Crystal, Case, Theory, Bond length averaged over the stretching bonds [Å]
α-cristobalite SiO2(101) with 4.9 single silanols per nm², "band of the O-H stretch of OH bonded to Ru and Si (one mode per cell) at the reacting site before the step O-Ru(C5H5)* + HCOOH → O-Ru(O2CH)* + CpH (earlier: RuCp2 binds at O-H and loses Cp as CpH), 1.6 nm² cell", rev-vdW-DF2, 0.974